Mo1 Nb2 Si2 (P4/mbm), point defect Cr_Mo, 1 in every 6 substituted | SOGGA | ΔE_sub: 0.5 eV
Pd1 Sn1 Te4 (P2₁/c) | DFT (r2SCAN) (remark: doubtful: it includes the strain energy of another functional's geometry) | E_form: -0.2 eV atom⁻¹
Y3CuSnSeS6 (P63), far pair | OFR2 | theoretical largest energy gap near the Fermi level: 1.718 eV | theoretical HOMO-LUMO gap: 1.718 eV
C4 Hg1 N4 Se4 Zn1 (P1), point defect Nᵢ×, 28-atom host supercell | hybrid DFT (HSE06) | theoretical largest energy gap near the Fermi level: 1.777 eV | theoretical HOMO-LUMO gap: 1.777 eV | total spin magnetic moment of the cell: 1 μ_B | largest local spin magnetic moment μ_spin: 0.250 μ_B
O4 Pt1 Sn1 (C2/m) | r2SCAN+D3(BJ) | E_form: -1.1 eV atom⁻¹
Au1 Fe2 Rh1 (I4/mmm), (100) surface, 7.6 Å thick layer | DFT-PBEsol | magnetization M: 1.7 Bohr magnetons per atom
Cs1 S2 Sc1 (R3m), (112̄0) surface, 13.4 Å thick layer | r2SCAN+rVV10+SOC | surface energy per unit area: 0.6 J m-2
Pd3 Se4 (C2/m), (001) surface, 11.1 Å thick layer | r2SCAN+D3(BJ) | D(E) averaged from about 0.2 eV below to about 0.2 eV above E_F: 0.535 states/eV per atom
perovskite NaOsO₃ | DFT-PBEsol | D(E) averaged from about 0.4 eV below to about 0.4 eV above E_F: 0.619 states/eV per atom
Ra2LuMoO6 (I4/mmm), Se substituting for O, 1 in 18 | DFT (r2SCAN) | D(E) averaged from about 0.4 eV below to about 0.4 eV above E_F: 0.432 states/eV per atom
In3 Ir2 Ti1 Zr2 (Amm2), (010) surface, 12.9 Å thick layer | r2SCAN+SOC | E_vac − E_F: 3.9 eV
B2 Co1 La1 Ru1 (I4̄m2), (100) surface, 11.3 Å thick layer | DFT (r2SCAN) | E_vac − E_F: 4.1 eV